Formula	Symmetry	System	Theory	Remark	Result
bismuth oxide (Bi$_{4}$O$_{7}$)	P-1	-	AMSET (on r2SCAN's bands)	-	μ$_{n}$ (photodiode) 9.5 cm²/Vs; μ$_{p}$ in the photodiode 2.1 cm²/Vs
CIPS (CuInP2S6)	Cc	-	AMSET (on r2SCAN's bands)	-	μ$_{n}$ (photodiode) 62.1 cm²/Vs; μ$_{p}$ in the photodiode 13.6 cm²/Vs
Ca3N2	Ia-3	-	AMSET (on r2SCAN's bands)	-	μ$_{n}$ (photodiode) 256.0 cm²/Vs; μ$_{p}$ in the photodiode 3.8 cm²/Vs
Cs$_{2}$GeI$_{2}$Cl$_{4}$	I4/mmm	wavelength: 193, thickness: 2000, diameter: 50, bias: 3, gap: HSE06, bands: semilocal, electron mobility: 30	a device simulation on DFT inputs	with an input set by hand	μ$_{n}$ (photodiode) 30.0 cm²/Vs
thallium protactinium oxide (TlPaO$_{3}$)	Pm-3m	-	AMSET (on r2SCAN's bands)	-	μ$_{n}$ (photodiode) 4.3 cm²/Vs; μ$_{p}$ in the photodiode 19.0 cm²/Vs
NaSbP2S6	P21	-	AMSET (on r2SCAN's bands)	-	μ$_{n}$ (photodiode) 1.7 cm²/Vs; μ$_{p}$ in the photodiode 3.0 cm²/Vs
magnesium mercury zinc sulfide (MgHgZn$_{2}$S$_{4}$)	I-4	wavelength: 355, thickness: 2000, diameter: 50, bias: 3, gap: HSE06, bands: semilocal	AMSET (on r2SCAN's bands)	-	μ$_{n}$ (photodiode) 142.6 cm²/Vs; μ$_{p}$ in the photodiode 12.8 cm²/Vs
La$_{2}$Si$_{3}$O$_{9}$	P6$_{3}$/m	-	AMSET (on r2SCAN's bands)	-	μ$_{n}$ (photodiode) 1.3 cm²/Vs; μ$_{p}$ in the photodiode 1.7 cm²/Vs
Ba$_{3}$B$_{2}$N$_{4}$	P2$_{1}$2$_{1}$2$_{1}$	wavelength: 355, thickness: 2000, diameter: 50, bias: 3, gap: HSE06, bands: semilocal, hole mobility: 3	AMSET (on r2SCAN's bands)	with an input set by hand	μ$_{n}$ (photodiode) 5.9 cm²/Vs
silver aluminum sulfide (AgAlS$_{2}$)	P3m1	wavelength: 193, thickness: 2000, diameter: 50, bias: 3, gap: HSE06, bands: hse06	AMSET (on HSE06's bands)	-	μ$_{n}$ (photodiode) 53.0 cm²/Vs; μ$_{p}$ in the photodiode 8.8 cm²/Vs
BaYCuS3	Cmcm	-	AMSET (on r2SCAN's bands)	-	μ$_{n}$ (photodiode) 23.7 cm²/Vs; μ$_{p}$ in the photodiode 10.5 cm²/Vs
bismuth scandium sulfide (BiSc$_{3}$S$_{6}$)	P2$_{1}$/m	-	AMSET (on r2SCAN's bands)	-	μ$_{n}$ (photodiode) 6.0 cm²/Vs; μ$_{p}$ in the photodiode 12.9 cm²/Vs
cadmium zinc selenide (CdZn$_{4}$Se$_{5}$)	I-4m2	wavelength: 580, thickness: 500, diameter: 5, bias: 0, gap: G0W0, bands: semilocal	AMSET (on r2SCAN's bands)	-	μ$_{n}$ (photodiode) 458.0 cm²/Vs; μ$_{p}$ in the photodiode 29.8 cm²/Vs
Nb$_{3}$SBr$_{4}$Cl$_{3}$	P3m1	-	AMSET (on r2SCAN's bands)	-	μ$_{n}$ (photodiode) 3.1 cm²/Vs; μ$_{p}$ in the photodiode 1.3 cm²/Vs
Zn$_{2}$TeO$_{5}$	C2/c	-	AMSET (on r2SCAN's bands)	-	μ$_{n}$ (photodiode) 99.9 cm²/Vs; μ$_{p}$ in the photodiode 3.0 cm²/Vs
sodium indium sulfide (NaInS$_{2}$)	R-3m	-	AMSET (on r2SCAN's bands)	-	μ$_{n}$ (photodiode) 46.0 cm²/Vs; μ$_{p}$ in the photodiode 12.2 cm²/Vs
Zn2Ge3O8	P4332	-	AMSET (on r2SCAN's bands)	-	μ$_{n}$ (photodiode) 229.5 cm²/Vs; μ$_{p}$ in the photodiode 9.2 cm²/Vs
SrAg2Se2	P-3m1	-	AMSET (on r2SCAN's bands)	-	μ$_{n}$ (photodiode) 187.8 cm²/Vs; μ$_{p}$ in the photodiode 18.7 cm²/Vs
strontium zirconium nitride (Sr$_{7}$ZrN$_{6}$)	Pbcn	-	AMSET (on r2SCAN's bands)	-	μ$_{n}$ (photodiode) 56.8 cm²/Vs; μ$_{p}$ in the photodiode 1.0 cm²/Vs
barium strontium bismuth nitride (Ba$_{3}$Sr$_{3}$Bi$_{2}$N$_{2}$)	P6$_{3}$/mmc	-	AMSET (on HSE06's bands)	-	μ$_{n}$ (photodiode) 34.2 cm²/Vs; μ$_{p}$ in the photodiode 104.6 cm²/Vs
YInN2	Pnma	wavelength: 248, thickness: 2000, diameter: 80, bias: 5, gap: HSE06, bands: semilocal, permittivity: 12.3	AMSET (on r2SCAN's bands)	with an input set by hand	μ$_{n}$ (photodiode) 279.1 cm²/Vs; μ$_{p}$ in the photodiode 38.8 cm²/Vs
AgCd2BO4	I-42m	wavelength: 355, thickness: 2000, diameter: 50, bias: 3, gap: HSE06, bands: semilocal, electron mobility: 174	a device simulation on DFT inputs	with an input set by hand	μ$_{n}$ (photodiode) 174.0 cm²/Vs
tin iridium selenide (SnIrSe)	P2$_{1}$/c	wavelength: 850, thickness: 800, diameter: 10, bias: 2.8, gap: HSE06, bands: hse06, shift: 0.19	AMSET (on HSE06's bands)	with an input set by hand	μ$_{n}$ (photodiode) 16.1 cm²/Vs; μ$_{p}$ in the photodiode 262.7 cm²/Vs
Li$_{8}$SiO$_{6}$	P6$_{3}$cm	-	AMSET (on r2SCAN's bands)	-	μ$_{n}$ (photodiode) 69.9 cm²/Vs; μ$_{p}$ in the photodiode 2.4 cm²/Vs